With HISS, we obtain for the (100) facet of SrMg2Rh2 (P4/mbm) (7.8 Å thin film) an electron work function of 3.7 eV.
With r2SCAN+SOC, we obtain for the (110) facet of Mg3PdZn (C2/m) (8.7 Å thin film) an electron work function of 3.5 eV.
With DFT-PBEsol, we obtain for the (100) facet of MoNi2Si2 (P4/mbm) (6.7 Å thin film) an electron work function of 5.2 eV.
With DFT-r2SCAN, we obtain for Cl substituting for Se in a sheet of MoSSe (1 in 12) (remark: doubtful) an electron work function of 4.2 eV.
Calculations on the (11-20) facet of Hf2GaC (R-3m) (9.8 Å thin film) with r2SCAN+SOC yield an electron work function of 3.5 eV.
Calculations on the (100) facet of Sc2InN3 (P4/nmm) (9.6 Å thin film) with DFT (LDA) yield an electron work function of 3.9 eV.
Calculations on the (100) surface of Ti3InN (C2/m) (8.9 Å film) with WC yield an electron work function of 3.6 eV.
Calculations on the (110) facet of WMo2Cr (P4mm) (8.7 Å thin film) with DFT-HSE06 yield an electron work function of 4.7 eV.
Calculations on a thin (001)-oriented layer of CuSn2 (with a thickness of about 12 Å) with DFT-PBEsol yield an electron work function of 4.5 eV.
Calculations on the (101) facet of La2Sb (P4/nmm) (8.2 Å thin film) with r2SCAN+SOC yield an electron work function of 2.3 eV.
With DFT-PBEsol, we obtain for a thin (110)-oriented layer of Ir2Co (~9 Å slab cut parallel to {100} of the cubic parent structure, with Fe occupying the outermost Co sites) an electron work function of 5.4 eV.
With DFT-PBEsol, we obtain for the (100) facet of PdCuAsO (P4/nmm) (5.8 Å thin film) an electron work function of 5.0 eV.